Relaxed structures from a DFT study of these cases:
- an N vacancy with added H near the interface of pseudomorphic Al0.25Ga0.75N on GaN(0001)
- an N vacancy near the interface of pseudomorphic Al0.25Ga0.75N on GaN(0001)

They can include metastable forms and reference structures, such as a clean host or a free molecule. Learned potentials proposed many of the starting structures, and made any amorphous part.

A periodic cell (Al20Ga140HN159, charge +1, net moment 1 μB), relaxed in r2SCAN:
320
Lattice="12.7344 0 0 0 11.0283 0 0 0 25.7721" pbc="T T T"
H 10.015 1.163 0.45
N 9.291 1.881 0.439
N 0.027 1.838 0.708
N 3.183 1.837 0.657
N 6.309 1.838 0.727
N 1.582 4.579 0.707
N 4.767 4.585 0.706
N 7.947 4.585 0.696
N 11.136 4.572 0.693
N 3.172 7.339 0.708
N 6.354 7.337 0.665
N 12.725 7.322 0.658
N 9.542 7.354 0.71
N 1.581 10.098 0.714
N 4.756 10.094 0.712
N 7.943 10.087 0.746
N 11.14 10.096 0.717
Ga 1.655 0.909 1.341
Ga 4.74 0.902 1.348
Ga 7.846 0.886 1.349
Ga 3.18 3.666 1.339
Ga 6.35 3.674 1.345
Ga 9.537 3.679 1.303
Ga 1.586 6.416 1.336
Ga 4.769 6.422 1.336
Ga 7.942 6.429 1.333
Ga 11.13 6.421 1.332
Ga 0.023 9.12 1.34
Ga 6.338 9.157 1.349
Ga 12.732 3.682 1.357
Ga 3.176 9.168 1.351
Ga 9.532 9.177 1.369
Ga 11.521 0.719 1.539
N 1.591 0.908 3.295
N 4.767 0.904 3.299
N 7.96 0.908 3.285
N 9.552 3.642 3.254
N 3.179 3.661 3.293
N 6.363 3.664 3.295
N 12.733 3.664 3.303
N 1.585 6.422 3.289
N 4.771 6.422 3.29
N 7.954 6.417 3.287
N 11.137 6.417 3.286
N 3.176 9.177 3.301
N 6.358 9.173 3.3
N 9.549 9.177 3.313
N 12.728 9.172 3.293
N 11.167 0.894 3.358
Ga 3.187 1.83 3.949
Ga 6.358 1.83 3.938
Ga 9.538 1.827 3.935
Ga 1.596 4.589 3.939
Ga 4.771 4.586 3.936
Ga 7.956 4.578 3.924
Ga 11.135 4.58 3.93
Ga 3.18 7.338 3.937
Ga 6.361 7.334 3.941
Ga 9.543 7.33 3.938
Ga 12.731 7.328 3.942
Ga 1.59 10.094 3.944
Ga 4.768 10.094 3.943
Ga 7.949 10.092 3.94
Ga 0.036 1.852 3.99
Ga 11.137 10.054 3.987
N 0.005 1.832 5.915
N 3.182 1.829 5.894
N 6.367 1.827 5.885
N 9.554 1.825 5.878
N 1.591 4.586 5.888
N 4.774 4.585 5.886
N 7.963 4.581 5.875
N 11.139 4.582 5.88
N 3.181 7.342 5.887
N 6.366 7.34 5.889
N 9.548 7.34 5.887
N 12.732 7.341 5.889
N 1.588 10.1 5.891
N 4.773 10.099 5.891
N 7.957 10.1 5.888
N 11.142 10.093 5.913
Ga 1.599 0.906 6.547
Ga 4.776 0.909 6.533
Ga 7.957 0.909 6.53
Ga 11.141 0.91 6.54
Ga -0.001 3.677 6.542
Ga 3.184 3.669 6.534
Ga 6.367 3.667 6.527
Ga 9.549 3.665 6.53
Ga 1.592 6.424 6.533
Ga 4.773 6.423 6.53
Ga 7.957 6.419 6.528
Ga 11.139 6.422 6.53
Ga 0.005 9.175 6.544
Ga 3.183 9.179 6.534
Ga 6.364 9.179 6.531
Ga 9.541 9.175 6.541
N 1.593 0.912 8.489
N 4.776 0.914 8.481
N 7.96 0.914 8.478
N 11.142 0.914 8.484
N -0.001 3.673 8.488
N 3.183 3.671 8.482
N 6.367 3.671 8.478
N 9.55 3.669 8.477
N 1.591 6.428 8.481
N 4.774 6.428 8.479
N 7.958 6.425 8.477
N 11.141 6.427 8.479
N 0.001 9.183 8.488
N 3.183 9.184 8.484
N 6.367 9.184 8.48
N 9.548 9.183 8.488
Ga 0 1.833 9.126
Ga 3.186 1.834 9.124
Ga 6.368 1.833 9.121
Ga 9.55 1.833 9.123
Ga 1.594 4.592 9.126
Ga 4.775 4.591 9.121
Ga 7.959 4.59 9.121
Ga 11.139 4.591 9.125
Ga -0.001 7.344 9.124
Ga 3.184 7.346 9.124
Ga 6.367 7.346 9.119
Ga 9.549 7.343 9.123
Ga 1.592 10.103 9.13
Ga 4.777 10.104 9.123
Ga 7.955 10.105 9.124
Ga 11.143 10.103 9.126
N 0.001 1.835 11.076
N 3.185 1.838 11.071
N 6.368 1.835 11.073
N 9.551 1.838 11.07
N 1.595 4.596 11.076
N 4.774 4.596 11.073
N 7.962 4.596 11.073
N 11.14 4.596 11.075
N 3.184 7.349 11.075
N 9.551 7.348 11.074
N 0 7.35 11.071
N 6.368 7.351 11.068
N 1.591 10.109 11.079
N 4.778 10.11 11.074
N 7.956 10.111 11.074
N 11.145 10.11 11.075
Ga 1.595 0.92 11.717
Ga 4.775 0.919 11.716
Ga 7.96 0.92 11.716
Ga 11.142 0.919 11.716
Ga 0.001 3.677 11.704
Ga 3.185 3.674 11.716
Ga 6.367 3.676 11.703
Ga 9.55 3.675 11.716
Ga 1.591 6.434 11.717
Ga 4.778 6.434 11.716
Ga 7.957 6.434 11.715
Ga 11.144 6.434 11.716
Ga 0 9.188 11.717
Ga 3.185 9.189 11.707
Ga 6.367 9.188 11.715
Ga 9.55 9.19 11.703
N 0.002 3.681 13.648
N 6.367 3.68 13.647
N 9.55 9.194 13.648
N 1.625 0.941 13.673
N 4.746 0.94 13.673
N 7.991 0.941 13.672
N 11.113 0.941 13.673
N 3.185 3.644 13.673
N 9.551 3.646 13.673
N 1.562 6.455 13.674
N 4.808 6.455 13.673
N 7.928 6.456 13.672
N 11.174 6.457 13.673
N 0.001 9.159 13.673
N 3.185 9.194 13.652
N 6.367 9.159 13.673
Ga 0.003 1.843 14.286
Al 3.186 1.842 14.277
Ga 6.368 1.843 14.287
Al 9.552 1.843 14.274
Ga 1.594 4.6 14.289
Ga 4.777 4.599 14.289
Ga 7.958 4.601 14.287
Ga 11.145 4.602 14.286
Al 0.001 7.357 14.277
Ga 3.185 7.356 14.291
Al 6.367 7.358 14.278
Ga 9.551 7.359 14.289
Ga 1.593 10.113 14.289
Ga 4.777 10.113 14.291
Ga 7.96 10.113 14.288
Ga 11.142 10.112 14.287
N 3.188 1.846 16.171
N 9.555 1.848 16.168
N 0.005 1.883 16.241
N 6.369 1.882 16.243
N 1.565 4.586 16.244
N 4.808 4.585 16.245
N 7.926 4.589 16.242
N 11.178 4.59 16.242
N 0.002 7.362 16.17
N 3.185 7.395 16.247
N 6.367 7.363 16.172
N 9.55 7.4 16.245
N 1.624 10.099 16.245
N 4.746 10.099 16.248
N 7.99 10.101 16.243
N 11.111 10.097 16.243
Ga 1.602 0.93 16.845
Ga 4.773 0.931 16.849
Ga 7.966 0.932 16.84
Ga 11.143 0.929 16.835
Al 0.003 3.686 16.837
Ga 3.187 3.677 16.847
Al 6.368 3.683 16.842
Ga 9.552 3.685 16.834
Ga 1.587 6.445 16.847
Ga 4.783 6.444 16.849
Ga 7.953 6.449 16.846
Ga 11.149 6.451 16.845
Ga 0.001 9.192 16.846
Al 3.184 9.197 16.844
Al 9.548 9.202 16.846
Ga 6.37 9.194 16.852
N 0.004 3.689 18.73
N 6.368 3.681 18.736
N 3.182 9.198 18.737
N 9.543 9.21 18.743
N 1.631 0.948 18.804
N 4.75 0.948 18.81
N 11.122 0.946 18.791
N 8.001 0.956 18.796
N 3.187 3.648 18.807
N 9.553 3.667 18.789
N 1.558 6.463 18.806
N 4.81 6.46 18.809
N 7.925 6.47 18.805
N 11.173 6.476 18.804
N -0.001 9.166 18.806
N 6.372 9.17 18.813
Al 3.189 1.848 19.404
Ga 6.38 1.849 19.411
Ga 0.007 1.857 19.396
Al 9.566 1.862 19.363
Ga 1.59 4.603 19.403
Ga 4.786 4.598 19.41
Ga 7.948 4.609 19.392
Ga 11.155 4.615 19.389
Al 0.001 7.367 19.405
Ga 3.184 7.366 19.406
Al 6.366 7.367 19.406
Ga 9.546 7.38 19.41
Ga 1.597 10.117 19.405
Ga 4.767 10.115 19.406
Ga 7.963 10.137 19.421
Ga 11.135 10.118 19.403
N 9.61 1.897 21.235
N 3.189 1.845 21.296
N 11.193 4.617 21.349
N 0 7.372 21.298
N 6.361 7.37 21.297
N 0.015 1.892 21.361
N 6.385 1.87 21.378
N 1.563 4.586 21.366
N 4.817 4.575 21.375
N 7.913 4.596 21.353
N 3.182 7.392 21.368
N 9.539 7.424 21.378
N 1.619 10.099 21.369
N 4.73 10.094 21.365
N 7.981 10.146 21.395
N 11.1 10.106 21.372
Ga 11.151 0.942 21.929
Ga 9.56 3.726 21.901
Ga 1.604 0.931 21.961
Ga 4.772 0.922 21.957
Ga 8.036 1 22.02
Al 0.002 3.693 21.957
Ga 3.186 3.674 21.963
Al 6.375 3.665 21.974
Ga 1.582 6.445 21.962
Ga 4.782 6.439 21.966
Ga 7.942 6.455 21.962
Ga 11.142 6.47 21.961
Al 3.175 9.191 21.966
Ga 6.357 9.201 21.965
Al 9.526 9.229 21.985
Ga 12.726 9.198 21.964
N 1.599 0.939 23.929
N 4.694 0.915 23.914
N 11.068 0.963 23.915
N 3.172 3.629 23.924
N 6.381 3.597 23.878
N 9.543 3.709 23.86
N 12.721 3.683 23.86
N 4.8 6.421 23.928
N 1.538 6.452 23.925
N 7.903 6.458 23.924
N 11.151 6.486 23.925
N 6.314 9.123 23.922
N 3.151 9.174 23.864
N 12.7 9.164 23.933
N 9.477 9.259 23.892
Al 9.462 1.899 24.264
Ga 6.36 1.711 24.541
Al 3.163 1.836 24.526
Ga 12.71 1.851 24.507
Ga 1.582 4.593 24.521
Ga 4.78 4.555 24.525
Ga 7.934 4.598 24.51
Ga 11.14 4.619 24.505
Ga 3.172 7.338 24.523
Al 6.343 7.337 24.536
Ga 9.514 7.388 24.525
Al 12.718 7.358 24.527
Ga 1.574 10.104 24.523
Ga 4.734 10.089 24.525
Ga 11.104 10.128 24.51
Ga 7.83 10.176 24.557

A periodic cell (Al20Ga140HN159, charge +1, net moment 1 μB), relaxed in r2SCAN:
320
Lattice="12.7344 0 0 0 11.0283 0 0 0 25.7721" pbc="T T T"
N 9.549 1.817 0.649
N 0.008 1.829 0.708
N 3.206 1.821 0.663
N 6.424 1.77 0.659
N 1.596 4.58 0.707
N 4.782 4.57 0.702
N 7.965 4.579 0.702
N 11.149 4.58 0.709
N 0.001 7.343 0.668
N 3.183 7.338 0.713
N 6.363 7.321 0.672
N 9.556 7.331 0.719
N 1.596 10.099 0.712
N 4.775 10.076 0.712
N 11.142 10.095 0.723
N 7.977 10.037 0.799
Ga 1.611 0.91 1.34
Ga 4.786 0.895 1.329
Ga 11.156 0.904 1.348
Ga 6.379 3.632 1.303
Ga 3.187 3.651 1.341
Ga 9.554 3.665 1.348
Ga 1.586 6.422 1.344
Ga 11.156 6.421 1.349
Ga 0.007 9.174 1.348
Ga 7.997 0.872 1.389
Ga 0.008 3.665 1.355
Ga 4.776 6.413 1.352
Ga 7.953 6.422 1.354
Ga 6.35 9.141 1.379
Ga 9.58 9.149 1.396
Ga 3.178 9.172 1.362
N 1.602 0.908 3.291
N 4.787 0.904 3.281
N 7.977 0.898 3.317
N 11.147 0.908 3.294
N 6.373 3.646 3.264
N 0.005 3.663 3.3
N 3.187 3.658 3.29
N 9.556 3.656 3.29
N 1.592 6.421 3.295
N 4.779 6.415 3.298
N 7.96 6.416 3.3
N 11.149 6.418 3.298
N 0.005 9.176 3.298
N 3.186 9.176 3.306
N 6.365 9.165 3.319
N 9.566 9.167 3.332
Ga 0.01 1.826 3.938
Ga 3.193 1.823 3.936
Ga 6.374 1.821 3.938
Ga 1.599 4.583 3.938
Ga 4.784 4.572 3.926
Ga 7.958 4.573 3.929
Ga 11.149 4.582 3.94
Ga 0.005 7.34 3.945
Ga 3.185 7.336 3.942
Ga 1.596 10.098 3.941
Ga 4.777 10.096 3.945
Ga 9.564 1.826 3.955
Ga 6.368 7.329 3.954
Ga 9.557 7.327 3.954
Ga 7.965 10.083 3.953
Ga 11.154 10.098 3.952
N 0.005 1.829 5.888
N 3.19 1.828 5.885
N 6.372 1.828 5.886
N 9.557 1.829 5.898
N 1.596 4.586 5.888
N 4.782 4.582 5.88
N 7.96 4.582 5.882
N 11.145 4.585 5.889
N 0.003 7.344 5.894
N 3.187 7.342 5.891
N 6.37 7.339 5.899
N 9.553 7.338 5.9
N 1.595 10.101 5.891
N 4.778 10.102 5.893
N 7.962 10.097 5.899
N 11.148 10.102 5.898
Ga 1.597 0.911 6.53
Ga 4.779 0.911 6.532
Ga 7.962 0.909 6.533
Ga 11.149 0.912 6.537
Ga 0.004 3.667 6.531
Ga 3.188 3.667 6.526
Ga 6.37 3.666 6.531
Ga 9.553 3.669 6.533
Ga 1.595 6.424 6.532
Ga 4.776 6.42 6.531
Ga 7.961 6.419 6.534
Ga 11.147 6.423 6.535
Ga 0.005 9.182 6.535
Ga 3.186 9.181 6.533
Ga 6.368 9.18 6.535
Ga 9.555 9.18 6.537
N 1.593 0.917 8.481
N 4.777 0.917 8.482
N 7.96 0.916 8.483
N 11.145 0.917 8.486
N 0.001 3.673 8.484
N 3.185 3.673 8.478
N 6.368 3.673 8.484
N 9.551 3.674 8.483
N 1.593 6.43 8.482
N 4.775 6.428 8.482
N 7.96 6.428 8.484
N 11.144 6.429 8.485
N 0.002 9.188 8.485
N 3.184 9.187 8.485
N 6.367 9.187 8.485
N 9.552 9.187 8.489
Ga 0.002 1.835 9.123
Ga 3.185 1.836 9.119
Ga 6.368 1.834 9.123
Ga 9.552 1.836 9.121
Ga 1.595 4.593 9.12
Ga 4.775 4.592 9.122
Ga 7.961 4.593 9.124
Ga 11.143 4.593 9.123
Ga 0.001 7.35 9.121
Ga 3.184 7.348 9.122
Ga 6.367 7.348 9.12
Ga 9.552 7.348 9.123
Ga 1.592 10.108 9.123
Ga 4.777 10.108 9.123
Ga 7.959 10.107 9.123
Ga 11.145 10.108 9.124
N -0.001 1.839 11.077
N 3.183 1.842 11.07
N 6.366 1.839 11.077
N 9.55 1.842 11.072
N 1.593 4.6 11.075
N 4.772 4.6 11.076
N 7.96 4.6 11.078
N 11.139 4.6 11.077
N -0.001 7.356 11.072
N 3.183 7.353 11.076
N 6.366 7.356 11.071
N 9.55 7.354 11.078
N 1.588 10.115 11.077
N 4.776 10.115 11.076
N 7.956 10.115 11.077
N 11.144 10.115 11.078
Ga 1.592 0.924 11.714
Ga 4.772 0.924 11.714
Ga 7.959 0.924 11.715
Ga 11.14 0.924 11.716
Ga -0.001 3.681 11.703
Ga 3.182 3.679 11.713
Ga 6.365 3.68 11.704
Ga 9.55 3.679 11.715
Ga 1.589 6.438 11.713
Ga 4.775 6.439 11.714
Ga 7.956 6.439 11.715
Ga 11.143 6.439 11.715
Ga 3.182 9.195 11.703
Ga 6.366 9.193 11.714
Ga 9.549 9.195 11.704
Ga 12.733 9.193 11.715
N 1.619 0.948 13.674
N 4.741 0.947 13.675
N 7.987 0.948 13.676
N 11.108 0.947 13.676
N 3.18 3.651 13.673
N 6.364 3.687 13.652
N 9.548 3.651 13.676
N 12.73 3.686 13.651
N 1.556 6.461 13.673
N 4.803 6.462 13.674
N 7.925 6.463 13.676
N 11.169 6.462 13.675
N 3.179 9.201 13.651
N 6.364 9.166 13.674
N 9.547 9.202 13.652
N 12.73 9.165 13.676
Al 3.18 1.849 14.274
Ga 6.364 1.849 14.287
Al 9.548 1.849 14.276
Ga 12.731 1.849 14.288
Ga 1.587 4.606 14.286
Ga 4.771 4.606 14.285
Ga 7.956 4.607 14.286
Ga 11.14 4.607 14.287
Ga 3.179 7.364 14.285
Al 6.364 7.365 14.274
Ga 9.548 7.366 14.289
Al 12.73 7.364 14.275
Ga 1.587 10.12 14.287
Ga 4.771 10.12 14.287
Ga 7.955 10.121 14.289
Ga 11.138 10.12 14.29
N 3.178 1.853 16.169
N 6.362 1.891 16.249
N 9.546 1.854 16.174
N 12.729 1.89 16.248
N 1.554 4.593 16.244
N 4.799 4.595 16.244
N 7.924 4.596 16.246
N 11.169 4.596 16.246
N 3.175 7.405 16.243
N 6.362 7.373 16.17
N 9.546 7.41 16.248
N 12.728 7.369 16.171
N 1.615 10.108 16.247
N 4.739 10.107 16.248
N 7.984 10.111 16.25
N 11.104 10.108 16.251
Ga 1.592 0.939 16.845
Ga 4.762 0.938 16.842
Ga 7.959 0.941 16.845
Ga 11.133 0.939 16.847
Ga 3.175 3.684 16.84
Al 6.361 3.697 16.836
Ga 9.548 3.688 16.84
Al 12.729 3.693 16.841
Ga 1.579 6.453 16.842
Ga 4.774 6.457 16.837
Ga 7.949 6.458 16.84
Ga 11.142 6.456 16.846
Al 3.176 9.207 16.84
Ga 6.362 9.203 16.848
Al 9.542 9.211 16.849
Ga 12.727 9.2 16.846
N 6.36 3.705 18.733
N 12.727 3.696 18.736
N 3.173 9.213 18.735
N 9.534 9.222 18.75
N 1.619 0.959 18.807
N 4.736 0.957 18.805
N 7.984 0.967 18.813
N 11.103 0.959 18.812
N 3.173 3.655 18.8
N 9.548 3.662 18.803
N 1.548 6.472 18.803
N 4.799 6.481 18.795
N 7.921 6.482 18.8
N 11.165 6.479 18.808
N 6.364 9.18 18.815
N 12.723 9.174 18.808
Al 3.178 1.857 19.404
Ga 6.354 1.873 19.386
Al 9.547 1.865 19.395
Ga 12.731 1.866 19.404
Ga 1.579 4.612 19.401
Ga 4.763 4.623 19.381
Ga 7.954 4.624 19.384
Ga 11.145 4.618 19.4
Ga 3.171 7.38 19.398
Al 6.359 7.374 19.398
Ga 9.542 7.388 19.408
Al 12.727 7.375 19.405
Ga 1.586 10.127 19.404
Ga 4.758 10.124 19.404
Ga 7.951 10.141 19.42
Ga 11.128 10.127 19.411
N 3.186 1.853 21.301
N 9.554 1.877 21.301
N 4.784 4.616 21.337
N 7.931 4.616 21.345
N 6.358 7.372 21.289
N 12.726 7.377 21.297
N 6.344 1.93 21.362
N 12.731 1.896 21.37
N 1.553 4.593 21.364
N 11.174 4.609 21.365
N 3.166 7.412 21.358
N 9.539 7.435 21.375
N 1.609 10.112 21.366
N 4.729 10.106 21.366
N 11.092 10.115 21.378
N 7.966 10.158 21.415
Al 6.353 3.747 21.893
Ga 9.55 3.715 21.949
Ga 1.598 0.94 21.968
Ga 4.768 0.935 21.966
Ga 11.138 0.943 21.96
Ga 7.947 1.015 21.955
Ga 3.178 3.687 21.957
Al 12.73 3.697 21.964
Ga 1.574 6.454 21.965
Ga 4.761 6.468 21.955
Ga 7.947 6.473 21.962
Ga 11.14 6.471 21.963
Al 3.163 9.207 21.961
Ga 6.345 9.193 21.97
Al 9.528 9.234 21.987
Ga 12.722 9.204 21.971
N 6.348 3.918 23.787
N 4.8 0.898 23.926
N 1.65 0.95 23.929
N 11.095 0.953 23.924
N 3.186 3.63 23.918
N 9.56 3.686 23.914
N 12.73 3.683 23.86
N 1.538 6.453 23.925
N 4.765 6.475 23.916
N 7.927 6.482 23.924
N 11.169 6.483 23.924
N 6.306 9.064 23.917
N 3.139 9.186 23.855
N 9.509 9.23 23.889
N 12.71 9.169 23.932
H 6.255 2.981 24.165
Al 3.235 1.833 24.542
Ga 0.027 1.854 24.532
Ga 1.585 4.592 24.529
Ga 11.172 4.633 24.534
Ga 4.704 4.658 24.538
Ga 7.991 4.652 24.539
Al 6.337 7.306 24.548
Ga 3.149 7.364 24.535
Ga 9.548 7.372 24.543
Al 12.729 7.368 24.543
Ga 4.726 10.039 24.533
Ga 1.576 10.119 24.535
Ga 6.656 1.098 24.586
Al 9.652 1.947 24.559
Ga 7.879 9.968 24.63
Ga 11.119 10.118 24.551

A periodic cell (Al20Ga140HN159, charge +1, net moment 1 μB), relaxed in r2SCAN:
320
Lattice="12.7344 0 0 0 11.0283 0 0 0 25.7721" pbc="T T T"
N 9.523 1.846 0.649
N 12.712 1.848 0.713
N 3.152 1.857 0.677
N 1.575 4.604 0.714
N 4.76 4.625 0.718
N 7.943 4.611 0.719
N 11.131 4.6 0.709
N 3.174 7.369 0.711
N 6.367 7.386 0.665
N 9.544 7.368 0.699
N 12.727 7.357 0.661
N 1.578 10.118 0.712
N 4.748 10.132 0.714
N 11.133 10.118 0.697
N 7.929 10.197 0.658
N 6.31 1.897 0.801
Ga 11.125 0.924 1.347
Ga 9.536 3.693 1.347
Ga 1.58 6.445 1.344
Ga 11.143 6.448 1.345
Ga 4.773 6.467 1.343
Ga 7.946 6.459 1.343
Ga 6.352 9.217 1.33
Ga 9.519 9.223 1.3
Ga 12.725 9.185 1.344
Ga 1.575 0.929 1.352
Ga 4.721 0.936 1.381
Ga 7.93 0.977 1.391
Ga 3.169 3.689 1.352
Ga 6.342 3.732 1.394
Ga 12.724 3.685 1.36
Ga 3.164 9.199 1.362
N 1.577 0.932 3.3
N 4.751 0.933 3.321
N 7.946 0.947 3.319
N 11.122 0.934 3.29
N 3.173 3.689 3.302
N 6.355 3.706 3.331
N 9.539 3.687 3.293
N 12.722 3.687 3.304
N 1.58 6.446 3.295
N 11.133 6.448 3.292
N 4.769 6.455 3.295
N 7.948 6.451 3.291
N 3.17 9.203 3.306
N 6.358 9.211 3.282
N 9.527 9.212 3.261
N 12.719 9.199 3.292
Ga 12.72 1.849 3.941
Ga 1.581 4.609 3.942
Ga 7.953 4.617 3.949
Ga 11.131 4.609 3.94
Ga 3.172 7.364 3.941
Ga 6.359 7.372 3.938
Ga 9.54 7.375 3.925
Ga 12.725 7.363 3.942
Ga 1.576 10.121 3.942
Ga 4.763 10.12 3.946
Ga 7.947 10.126 3.938
Ga 11.123 10.118 3.926
Ga 3.163 1.855 3.955
Ga 6.345 1.861 3.953
Ga 9.542 1.857 3.955
Ga 4.758 4.62 3.952
N 3.172 1.849 5.901
N 9.544 1.85 5.898
N 12.724 1.846 5.89
N 6.357 1.85 5.899
N 1.583 4.605 5.892
N 4.765 4.609 5.899
N 7.955 4.608 5.896
N 11.134 4.606 5.889
N 3.175 7.361 5.891
N 6.361 7.365 5.888
N 9.544 7.367 5.878
N 12.727 7.361 5.889
N 1.582 10.119 5.891
N 4.768 10.117 5.894
N 7.951 10.12 5.887
N 11.131 10.118 5.879
Ga 1.581 0.927 6.535
Ga 4.766 0.928 6.536
Ga 7.95 0.929 6.533
Ga 11.135 0.925 6.532
Ga 3.174 3.688 6.538
Ga 6.359 3.69 6.536
Ga 9.545 3.688 6.537
Ga 12.726 3.685 6.532
Ga 1.584 6.442 6.532
Ga 4.769 6.447 6.534
Ga 7.954 6.448 6.529
Ga 11.133 6.444 6.527
Ga 3.175 9.199 6.533
Ga 6.361 9.201 6.533
Ga 9.543 9.2 6.53
Ga 12.724 9.2 6.528
N 1.587 0.923 8.485
N 4.771 0.923 8.486
N 7.955 0.923 8.483
N 11.139 0.922 8.482
N 3.18 3.682 8.487
N 6.364 3.682 8.488
N 9.547 3.681 8.486
N 12.73 3.681 8.485
N 1.588 6.438 8.483
N 4.773 6.44 8.484
N 7.956 6.44 8.481
N 11.138 6.438 8.479
N 3.179 9.195 8.486
N 6.364 9.196 8.483
N 9.547 9.195 8.483
N 12.729 9.195 8.48
Ga 3.18 1.842 9.122
Ga 6.364 1.842 9.123
Ga 9.548 1.842 9.12
Ga 12.73 1.841 9.123
Ga 1.589 4.6 9.123
Ga 4.771 4.601 9.124
Ga 7.957 4.602 9.123
Ga 11.139 4.601 9.122
Ga 3.181 7.355 9.123
Ga 6.365 7.357 9.121
Ga 9.548 7.356 9.122
Ga 12.731 7.357 9.118
Ga 1.587 10.114 9.122
Ga 4.773 10.114 9.123
Ga 7.955 10.114 9.123
Ga 11.14 10.113 9.122
N 0.001 1.835 11.077
N 3.185 1.838 11.073
N 6.369 1.835 11.078
N 9.552 1.837 11.072
N 1.596 4.596 11.077
N 4.775 4.596 11.078
N 7.963 4.596 11.077
N 11.142 4.596 11.076
N 3.186 7.349 11.077
N 9.552 7.349 11.076
N 0.001 7.351 11.069
N 6.369 7.352 11.073
N 1.591 10.11 11.076
N 4.78 10.11 11.077
N 7.958 10.11 11.077
N 11.146 10.11 11.076
Ga 1.595 0.919 11.714
Ga 4.776 0.919 11.715
Ga 7.962 0.919 11.715
Ga 11.142 0.919 11.714
Ga 0.002 3.675 11.703
Ga 3.186 3.673 11.715
Ga 6.369 3.675 11.704
Ga 9.552 3.673 11.714
Ga 1.592 6.433 11.713
Ga 4.779 6.433 11.715
Ga 7.959 6.433 11.715
Ga 11.146 6.433 11.713
Ga 0.002 9.187 11.713
Ga 3.186 9.189 11.703
Ga 6.369 9.187 11.716
Ga 9.552 9.189 11.704
N 0.006 3.67 13.65
N 1.63 0.931 13.674
N 4.751 0.931 13.676
N 7.996 0.93 13.676
N 11.117 0.931 13.674
N 3.191 3.635 13.676
N 9.556 3.634 13.675
N 6.373 3.669 13.652
N 1.568 6.445 13.673
N 4.813 6.444 13.676
N 7.934 6.444 13.676
N 11.18 6.445 13.673
N 0.007 9.148 13.673
N 6.373 9.148 13.677
N 3.191 9.184 13.651
N 9.556 9.183 13.652
Ga 0.008 1.832 14.284
Al 3.192 1.832 14.277
Ga 6.374 1.832 14.29
Al 9.557 1.831 14.275
Ga 1.599 4.589 14.286
Ga 4.783 4.588 14.291
Ga 7.964 4.587 14.289
Ga 11.149 4.587 14.285
Al 0.008 7.345 14.272
Ga 3.191 7.346 14.287
Al 6.373 7.345 14.276
Ga 9.557 7.344 14.286
Ga 1.6 10.103 14.285
Ga 4.782 10.104 14.289
Ga 7.966 10.102 14.288
Ga 11.149 10.102 14.285
N 3.197 1.828 16.174
N 9.56 1.827 16.173
N 0.012 1.863 16.243
N 1.573 4.566 16.245
N 11.183 4.563 16.244
N 0.013 7.34 16.167
N 6.377 7.341 16.172
N 3.197 7.376 16.247
N 9.561 7.373 16.246
N 1.636 10.081 16.243
N 4.756 10.083 16.249
N 8.001 10.079 16.25
N 11.123 10.079 16.244
N 6.379 1.862 16.251
N 4.819 4.565 16.251
N 7.936 4.563 16.25
Ga 1.611 0.911 16.841
Ga 7.975 0.91 16.844
Ga 11.15 0.912 16.837
Al 0.013 3.665 16.838
Ga 3.195 3.66 16.847
Ga 9.56 3.659 16.844
Ga 1.599 6.425 16.843
Ga 4.793 6.424 16.849
Ga 7.96 6.423 16.843
Ga 11.163 6.422 16.837
Ga 0.015 9.17 16.837
Al 3.196 9.178 16.841
Ga 6.376 9.171 16.844
Al 9.564 9.176 16.836
Ga 4.782 0.913 16.85
Al 6.377 3.661 16.851
N 0.016 3.661 18.732
N 3.2 9.175 18.735
N 9.57 9.168 18.733
N 1.642 0.924 18.801
N 4.761 0.926 18.817
N 8.008 0.918 18.813
N 11.126 0.924 18.8
N 3.199 3.627 18.808
N 6.38 3.65 18.753
N 9.561 3.622 18.809
N 1.576 6.437 18.803
N 4.825 6.435 18.812
N 7.934 6.431 18.806
N 11.196 6.431 18.797
N 0.021 9.134 18.797
N 6.379 9.136 18.807
Ga 0.019 1.831 19.396
Al 3.197 1.828 19.403
Ga 6.388 1.819 19.421
Al 9.569 1.821 19.392
Ga 1.601 4.579 19.404
Ga 4.795 4.575 19.415
Ga 7.963 4.573 19.41
Ga 11.165 4.572 19.398
Al 0.018 7.335 19.397
Ga 3.199 7.342 19.404
Al 6.381 7.337 19.409
Ga 9.568 7.326 19.383
Ga 1.615 10.093 19.398
Ga 4.782 10.092 19.406
Ga 7.981 10.08 19.384
Ga 11.163 10.091 19.382
N 3.196 1.832 21.294
N 9.58 1.819 21.297
N 0.018 7.333 21.291
N 6.386 7.345 21.306
N 9.574 7.342 21.34
N 11.143 10.072 21.343
N 6.411 1.826 21.418
N 0.019 1.86 21.359
N 11.189 4.548 21.361
N 1.571 4.562 21.366
N 4.831 4.553 21.382
N 7.933 4.551 21.378
N 3.202 7.372 21.366
N 8.027 10.042 21.361
N 1.643 10.078 21.359
N 4.755 10.078 21.368
Ga 8.031 0.86 21.948
Ga 11.17 0.897 21.947
Al 9.603 9.139 21.893
Ga 1.613 0.908 21.962
Ga 4.763 0.907 21.973
Al 6.383 3.642 21.989
Al 0.017 3.657 21.963
Ga 3.194 3.66 21.973
Ga 9.563 3.655 21.957
Ga 1.603 6.421 21.965
Ga 4.8 6.424 21.973
Ga 7.967 6.418 21.963
Ga 11.175 6.405 21.953
Ga 0.029 9.163 21.955
Al 3.195 9.173 21.961
Ga 6.378 9.177 21.968
N 9.746 9.039 23.785
N 1.608 0.926 23.923
N 4.63 0.942 23.921
N 11.135 0.911 23.912
N 3.182 3.648 23.934
N 6.364 3.635 23.89
N 9.538 3.605 23.922
N 0.008 3.656 23.861
N 1.571 6.444 23.924
N 7.933 6.442 23.926
N 11.214 6.4 23.915
N 4.842 6.473 23.932
N 0.026 9.129 23.915
N 3.167 9.172 23.855
N 6.37 9.228 23.928
H 8.883 9.411 24.167
Ga 0.018 1.838 24.537
Ga 1.587 4.596 24.536
Ga 4.774 4.613 24.543
Ga 7.94 4.576 24.547
Ga 11.168 4.565 24.534
Ga 9.595 7.246 24.537
Al 0.018 7.335 24.536
Ga 3.191 7.348 24.533
Al 6.399 7.4 24.545
Ga 1.597 10.098 24.533
Ga 4.7 10.113 24.536
Ga 11.206 10.094 24.535
Al 3.125 1.857 24.553
Ga 6.197 1.853 24.633
Al 9.67 1.855 24.556
Ga 7.473 10.74 24.581
